DFT results

formula & symmetry & system & theory & remark & result & experiment \\
\hline
GaTl2LiF6 & P-3m1 & (11-20) surface, thickness t = 11.7 Å & DFT (LDA) & - & conduction band minimum below the vacuum level 2.8 eV & - \\
ceria (cerium(IV) oxide) & Fm-3m & (111) surface, thickness t = 12.5 Å & DFT (r2SCAN) & - & conduction band minimum below the vacuum level 4.4 eV & CeO2 (Fm-3m): electron affinity 4 eV (from conduction band minimum versus vacuum) \\
BN (boron nitride) & F-43m & Pb incorporated on the B sublattice (PbB), 1-in-27 replacement & optPBE-vdW & - & total spin moment ms of the cell 0.970 μB; largest atomic spin magnetic moment 0.164 μB & - \\
Ga4Se3S & Pmn21 & neutral S vacancy, 32-atom cell, from the pure elements & r²SCAN+D3(BJ) & - & formation energy E_f 3.6 eV & - \\
Ru6ZrHf5 & Cmmm & (010) surface, thickness t = 6.8 Å & DFT (PBEsol) & - & work function φ 4.5 eV & - \\
CaSb2F12 & P-1 & - & r²SCAN+rVV10 & - & electron effective mass m* 0.84 mₑ & - \\
ordered AlP0.5As0.5 & R3 & Ge incorporated on the P sublattice (GeP) (site 1 of 2), 1-in-8 replacement & hybrid DFT (HSE06) & doubtful: it includes the strain energy of another functional's geometry & energy of substitution 2.0 eV & - \\
Al3Ni2Rh & P4/mmm & (110) surface, thickness t = 12.3 Å & HISS & doubtful: it includes the strain energy of another functional's geometry & surface energy γ 2.0 J/m2 & - \\
GaIn2As2Sb & Pmm2 & Al incorporated on the Ga sublattice (AlGa) (next to 4 As), 1-in-4 replacement & DFT (PBEsol) & - & energy of substitution -0.3 eV & - \\
ordered Sc0.5Ga0.25Al0.25N & C2/m & neutral N vacancy (VN) (next to 2 Al, 1 Ga and 3 Sc), 32-atom supercell, referenced to the pure elements & r²SCAN+SOC & - & formation energy E_f 4.2 eV & - \\
ScSeS & P-1 & - & DFT (PBEsol) & - & aggregate shear-wave velocity VS 2.834 km s⁻¹; elastic Debye temperature θD 343.2 K & - \\
Pd6LuNaO8 & Pm-3 & neutral Pd self-interstitial (Pd_{i}), 32-atom supercell, referenced to the pure elements & BEEF-vdW & - & formation energy E_f 3.7 eV & - \\
ordered Mg0.4Cd0.2Zn0.4Se & Imm2 & (100) surface, thickness t = 4.1 Å & N12 & doubtful: it includes the strain energy of another functional's geometry & surface energy γ 0.2 J/m2 & - \\
Cd2SSe & I-42d & (110) surface, 6.3 Å film & hybrid DFT (HSE06) & - & surface energy γ 0.4 J/m2 & - \\
Mn2Fe2Pd3Ni & F222 & - & DFT (PBEsol) & - & theoretical density 9.476 g cm⁻³; average nearest-neighbor distance ⟨dNN⟩ 2.600 angstrom; mean bond length at the Mn site for 12-fold coordination 2.650 angstrom; mean bond length at the Fe site for 12-fold coordination 2.651 angstrom & - \\
AsNbO4 & P-1 & - & DFT (LDA) & - & electron effective mass m* 2.22 mₑ & - \\
Ni4MgP2 & P42/mnm & Al incorporated on the Mg sublattice (AlMg), 1-in-4 replacement & DFT (r2SCAN) & - & electronic density of states near the Fermi level (within about 0.4 eV) 0.505 states/eV per atom & - \\
ordered Hg0.5Zn0.5Se & Pna21 & (100) surface, thickness t = 14.3 Å & MACE-MPA-0 (machine-learned potential) & - & surface energy γ 0.2 J/m2 & - \\
Sc4CS3 & I4/mmm & Cl substituting for S (site 2 of 2), 1 in 12 & HSE12 & - & electronic density of states near the Fermi level (within about 0.4 eV) 0.272 states/eV per atom & - \\
B-tantalum(V) oxide & - & neutral O vacancy (VO) (site 3 of 3), supercell size: 28 atoms & DFT (r2SCAN) & - & average outward breathing displacement of the defect's nearest neighbours -0.005 angstrom; maximum atomic displacement in the host lattice 0.127 angstrom & - \\
Mo4TaSe10 & P1 & 2D sheet, 1 ML & r²SCAN+D3(BJ) & - & work function φ 5.6 eV & - \\
orthorhombic barium vanadium sulfide & - & (010) surface, thickness t = 11.4 Å & DFT (PBEsol) & - & electronic density of states near the Fermi level (within about 0.2 eV) 0.641 states/eV per atom; degree of spin polarisation around EF 68.80 %; largest atomic spin magnetic moment 0.671 μB & - \\
LaTiO3 (lanthanum titanium trioxide) & C2/m & (001) surface, thickness t = 11.7 Å & DFT (PBEsol) & - & conduction band minimum below the vacuum level 2.5 eV & - \\
Al3ZnBa & I-4m2 & (100) surface, thickness t = 6.7 Å & r²SCAN+SOC & - & electronic density of states near the Fermi level (within about 0.2 eV) 0.621 states/eV per atom & - \\